r2SCAN gives KAgTe (space group P4/nmm) an electronic permittivity by r2SCAN of 5.97.
r2SCAN gives AuBr (space group P4₂/ncm) an electronic permittivity by r2SCAN of 5.54.
r2SCAN predicts that MgZrF₆ (space group R3̄) has an electronic permittivity by r2SCAN of 2.12.
r2SCAN gives Ba2PI (space group R-3m) an electronic permittivity by r2SCAN of 5.30.
r2SCAN predicts that LuAlO₃ (space group P6₃/mmc) has an electronic permittivity by r2SCAN of 3.59.
r2SCAN gives K2TeO3 (space group P-3) an electronic permittivity by r2SCAN of 2.71.
r2SCAN predicts that LaB3O6 (space group C2) has an electronic permittivity by r2SCAN of 3.03.
r2SCAN predicts that SrHf(BO3)2 (space group R-3c) has an electronic permittivity by r2SCAN of 3.12.
r2SCAN gives RbAs₄O₆I (space group P6/mmm) an electronic permittivity by r2SCAN of 4.08.
r2SCAN gives Si3O5(OH)2 (space group C2/c) an electronic permittivity by r2SCAN of 2.30.
r2SCAN gives KH₄BO₄ (space group I4̄) an electronic permittivity by r2SCAN of 2.23.
r2SCAN predicts that Rb₆Te₂O₉ (space group C2/c) has an electronic permittivity by r2SCAN of 2.66.